DFT results

At the r²SCAN level, NaSc3S4 [P6_3/mmc] shows an elongation of the equilibrium shape of 1, a flatness of the equilibrium shape of 1.25, a mean surface energy of the equilibrium shape of 0.809 J/m², a formation energy of a 5 nm particle of -1.929 eV per atom and a sphericity of the equilibrium shape of 0.92.

At the HSE level, Ba<sub>7</sub>MgGe<sub>8</sub>O<sub>24</sub> [P1] shows a calculated least direct gap of 5.27 eV, a calculated band gap with spin-orbit coupling of 5.24 eV, a density of 4.78 g/cm³ and an energy above competing phases of 57 meV/atom.

According to r²SCAN, Sc<sub>12</sub>ZrAl<sub>3</sub> [P-6m2] has a shear modulus of 38 GPa and a Young's modulus of 95 GPa.

At the r²SCAN level, ZrMnSi [Pnma] shows an energy of formation of -0.77 eV/atom.

According to r²SCAN+rVV10, ordered ZnTe<sub>0.2</sub>Se<sub>0.8</sub> [I-4m2] has an elongation of the equilibrium shape of 1, a flatness of the equilibrium shape of 1.02, a share of the equilibrium shape on its main form of face of 67 %, a mean surface energy of the equilibrium shape of 0.50 J/m², a formation energy of a 5 nm particle of -0.657 eV per atom and a sphericity of the equilibrium shape of 0.905.

According to HSE, Ba3Ge2Se7 [P21/c] has a calculated band gap of 2.60 eV.

At the r²SCAN level, Ba<sub>3</sub>Ta<sub>2</sub>O<sub>8</sub> [R-3m] shows a density of 6.59 g/cm³, an energy above competing phases of 51 meV/atom and a cohesive energy of 6.68 eV/atom.

According to r²SCAN, Ag<sub>3</sub>Sn<sub>4</sub>Se<sub>8</sub> [C2/m] has an energy of formation of -0.32 eV/atom.